At the r²SCAN shifted to the HSE06 gap level, potassium yttrium plutonium oxide (K<sub>2</sub>YPuO<sub>4</sub>) (P2/m, #10) shows a long-wavelength refractive index of 1.91, a clamped-ion dielectric permittivity ε(∞) of 3.63, a refractive index at a wavelength of 589 nm of 1.98, a static electronic birefringence of 0.158, a birefringence (λ = 589 nm) of 0.216 and a direct-transition absorption onset at α = 1 × 10⁴ cm⁻¹ of 2.69 eV.
At the r2SCAN level, hafnium iron aluminum silicide (Hf<sub>3</sub>FeAl<sub>3</sub>Si<sub>2</sub>) (P-62m, #189) shows a density of states at the Fermi level of 0.55 per eV per atom.
At the r2SCAN level, lithium barium silicide (Li<sub>2</sub>BaSi) (Pmmn, #59) shows a real dielectric function ε<sub>1</sub>(633 nm) of 9.4 and an optical dielectric constant (imaginary part, 633 nm) of 14.
At the r2SCAN level, rubidium scandium indium oxide (Rb<sub>2</sub>ScInO<sub>4</sub>) (P-3m1, #164) shows an average Bader volume of Rb of 20.8 Å3, an average Bader volume of Sc of 8.9 Å3, an average Bader volume of In of 12.1 Å3 and an average Bader volume of O of 14.4 Å3.
According to r²SCAN+rVV10, Pb<sub>6</sub>PoS<sub>5</sub> (C2/m, #12) has an energy above the ground-state hull of 39 meV/atom, an atomization energy per atom of 3.61 eV per atom, a crystallographic density D<sub>x</sub> of 8.01 g/cm^3 and a spin-orbit-corrected formation energy per atom of -0.456 eV per atom.
According to r2SCAN, Fr<sub>4</sub>Pd(PO<sub>4</sub>)<sub>2</sub> (P-1, #2) has an energy above the ground-state hull of 0.0 meV/atom, a crystallographic density D<sub>x</sub> of 5.87 g/cm^3 and a spin-orbit-corrected formation energy per atom of -2.134 eV per atom.
According to r2SCAN, NaLiAlTi(PO<sub>4</sub>)<sub>3</sub> (C2, #5) has an average volume per atom of 11.7 Å^3/atom.
At the r²SCAN+rVV10 shifted to the HSE06 gap level, Cs<sub>2</sub>HfAt<sub>6</sub> (Fm-3m, #225) shows an α at 589 nm (direct transitions only) of 0.00 per μm and a limiting efficiency of a 0.5-micrometre-thick solar cell based on the direct absorption spectrum of 8.8 %.
According to r2SCAN, the Sc-Mg-Ir compound ScMg<sub>3</sub>Ir<sub>8</sub> (P3m1, #156) has an absorptive part of the interband relative permittivity at 0.5 eV of 36, an absorptive part of the interband relative permittivity at 0.75 eV of 41, an absorptive part of the interband relative permittivity at 1 eV of 49, an absorptive part of the interband relative permittivity at 1.25 eV of 49, an absorptive part of the interband relative permittivity at 1.5 eV of 48 and an absorptive part of the interband relative permittivity at 2 eV of 33.
According to r2SCAN, the Ta-V-Rh-Ir compound TaVRhIr (I-4m2, #119) has a reflectance dip wavelength of 610 nm and a reflectance at the local minimum of the reflection spectrum of 55 %.
At the r2SCAN level, the Sr-Au-In-Ga compound Sr<sub>2</sub>Au<sub>3</sub>In<sub>4</sub>Ga (P-4m2, #115) shows a distance between the nearest gold and indium atoms of 2.70 Å, a distance between the nearest indium and gallium atoms of 2.77 Å and a distance between the nearest strontium and indium atoms of 3.54 Å.
According to r2SCAN, yttrium scandium phosphide (Y<sub>5</sub>ScP<sub>6</sub>) (C2/m, #12) (remark: metallic, and in good metals electrons carry most of the heat) has a K/G of 1.42, a longitudinal elastic wave velocity (v<sub>l</sub>) of 6.49 km s⁻¹, a transverse sound velocity of 3.91 km s⁻¹, a mean sound velocity v<sub>m</sub> of 4.32 km s⁻¹, a θ<sub>D</sub> of 458 K and a minimum lattice contribution to the thermal conductivity of 1.0 W/mK.
According to r²SCAN+rVV10 shifted to the HSE06 gap, K2Ce2VS6 (C2/m) has a long-wavelength refractive index of 3.51, a clamped-ion dielectric permittivity ε(∞) of 12.3, a refractive index at a wavelength of 589 nm of 2.92, a static electronic birefringence of 1.691, a birefringence (λ = 589 nm) of 0.722 and a direct-transition absorption onset at α = 1 × 10⁴ cm⁻¹ of 0.30 eV.
At the r2SCAN level, strontium magnesium palladium phosphide (SrMgPd<sub>5</sub>P<sub>2</sub>) (P4/mmm, #123) shows an unscreened Drude plasma frequency ħω_p of 3.45 eV, an unscreened plasma energy (minimum over polarisation directions) of 3.30 eV, a first (lowest) plasmon energy of 13.69 eV, a plasmonic quality factor −ε<sub>1</sub>/ε<sub>2</sub> at 633 nm of 0.42, a solar absorptance of an opaque sample of 39 % and a VLT (10 nm film) of 26 %.
According to r2SCAN, Cu<sub>2</sub>CdSiTeSe<sub>3</sub> (Cm, #8) has a K/G of 2.49, a longitudinal elastic wave velocity (v<sub>l</sub>) of 4.18 km s⁻¹, a transverse sound velocity of 2.14 km s⁻¹, a mean sound velocity v<sub>m</sub> of 2.39 km s⁻¹, a θ<sub>D</sub> of 248 K and a minimum lattice contribution to the thermal conductivity of 0.57 W/mK.
According to r2SCAN, BaSi(BO3)2 (R-3) has an energy above the ground-state hull of 102 meV/atom, an atomization energy per atom of 6.49 eV per atom and a crystallographic density D<sub>x</sub> of 4.26 g/cm^3.
At the r²SCAN+rVV10 level, Am3Bi (P63/mmc) shows an absorptive part of the interband relative permittivity at 0.5 eV of 34, an absorptive part of the interband relative permittivity at 0.75 eV of 29, an absorptive part of the interband relative permittivity at 1 eV of 28, an absorptive part of the interband relative permittivity at 1.25 eV of 21, an absorptive part of the interband relative permittivity at 1.5 eV of 23 and an absorptive part of the interband relative permittivity at 2 eV of 17.
At the r2SCAN level, the Zr-Zn-Ga compound Zr<sub>2</sub>ZnGa (P2<sub>1</sub>/m, #11) shows an EFG V<sub>zz</sub> (Zn) of 5.29 ×10²¹ V/m², a (V<sub>xx</sub> − V<sub>yy</sub>)/V<sub>zz</sub> at the Zn site of 0.29, a Zn NQCC (absolute value) of 15.6 MHz, a highest ν<sub>NQR</sub>(Zn) of 4.61 MHz, an EFG V<sub>zz</sub> (Ga) of 4.24 ×10²¹ V/m² and a (V<sub>xx</sub> − V<sub>yy</sub>)/V<sub>zz</sub> at the Ga site of 0.35.
At the r2SCAN level, MnPd2Cu (Fm-3m) shows a density of states at the Fermi level of 0.20 per eV per atom.
At the r²SCAN+rVV10 level, GeMoTe<sub>6</sub> (C2/m, #12) shows a density of states at the Fermi level of 0.40 per eV per atom.
According to r2SCAN, the Cu-Au-Ga compound Cu<sub>2</sub>Au<sub>6</sub>Ga (P4<sub>2</sub>/mnm, #136) has a Ga NQCC (absolute value) of 11.4 MHz and a highest ν<sub>NQR</sub>(Ga) of 5.73 MHz.
At the r²SCAN+rVV10 level, barium copper silver nitride (Ba<sub>2</sub>CuAgN) (P2<sub>1</sub>/m, #11) shows an EFG V<sub>zz</sub> (Cu) of -8.13 ×10²¹ V/m², a (V<sub>xx</sub> − V<sub>yy</sub>)/V<sub>zz</sub> at the Cu site of 0.78, a Cu NQCC (absolute value) of 43.3 MHz, a highest ν<sub>NQR</sub>(Cu) of 23.7 MHz, an EFG V<sub>zz</sub> (Ag) of -15.3 ×10²¹ V/m² and a (V<sub>xx</sub> − V<sub>yy</sub>)/V<sub>zz</sub> at the Ag site of 0.31.
According to r²SCAN+rVV10, C<sub>15</sub>H<sub>12</sub>N<sub>4</sub>O (P-1, #2) has a carbon 2p occupation number per atom of 2.7, a centre of gravity of the occupied C 2p states with respect to the top of the valence band of -5.10 eV, a hydrogen 1s occupation number per atom of 0.7, a centre of gravity of the occupied H 1s states with respect to the top of the valence band of -5.73 eV, an oxygen 2p occupation number per atom of 4.1 and a centre of gravity of the occupied O 2p states with respect to the top of the valence band of -4.79 eV.
At the r2SCAN level, TaSb<sub>3</sub>O<sub>8</sub> (Pc, #7) shows a G of 70.1 GPa, a modulus of elasticity of 167 GPa, a transverse contraction ratio of 0.19, a crystallographic density D<sub>x</sub> of 7.00 g/cm^3, a bulk modulus B of 90.7 GPa and a universal anisotropy index A^U of 0.56.